Computed values

monoclinic AlCr₅ (No. 12) | SCAN (remark: doubtful: it includes the strain energy of another functional's geometry) | formation energy -0.05 eV atom⁻¹
cubic NiUBa₂O₆ (No. 225) | DFT-LDA | maximum local spin moment 1.445 μB